Calculated properties

Calculations on Ti2Sn3O10 [Cmmm] with HSE06 yield a calculated band gap of 3.32 eV.

With PBE, we obtain for YAl2 [Fd-3m] a volume of 20.3 Å3/atom.

With Tersoff (force field), we obtain for 3C-SiC [F-43m] a ΔE (vs. P3m1 phase) of 0.00 meV per atom.

Calculations on SiSe2 [Ibam] (-3.6% uniaxial deformation along [001], cell otherwise fixed) with PBE+D3 yield an orientationally averaged effective hole mass (harmonic average) of 1.389 mₑ, an energy relative to the unstrained structure of 10.52 meV per atom and a σ (uniaxial, tension positive) of -3.241 GPa.

With LDA, we obtain for WMo3O12 [Pm] ((001) in-plane biaxial strain of -1.2%) a calculated smallest valence-to-conduction band gap at the same k-point of 2.027 eV.

Calculations on thortveitite-type Cd2V2O7 with r2SCAN yield a smallest first-neighbour distance of oxygen of 1.702 angstrom and a d_max from O to its first coordination shell of 1.762 angstrom.

Calculations on Mn2GaSi [Pmn21] (no spin) with PBEsol (remark: doubtful: it includes the strain energy of another functional's geometry) yield an E − EFM (FM-initialized reference) of 167.2 meV per Mn atom.

With HSE06@PBE, we obtain for RuOS [Pmn21] (+1.6% biaxial strain in the (001) plane) a calculated band gap of 2.85 eV.